Calculated properties

DFT (PBEsol) gives the (1 0 0) surface plane of tetragonal Co2ZrSi2 [I4/mmm] (7.4 Å thick) a surface formation energy of 2.89 J m⁻².
SevenNet-0 (machine-learned potential) gives the (010) surface of α-V2O5 [Pmmn] (11.5 Å film) a surface formation energy of 0.55 J m⁻².